DFT results

Formula, Case, Theory, Remark, Mean I-Si ICOHP for added I bonded to 1 Si [eV], "Mean ICOBI per I–Si bond, added I with 1 Si neighbours"
"silicon (111) surface, initially bare with a (2×2) adatom and rest-atom structure, with 2.6 × 10¹⁴ I atoms/cm² adsorbed", 1.53 nm² supercell, r2SCAN+rVV10, "a rebuilt layer, which a real surface needn't reach; from a provisional projection", -5.26, 0.93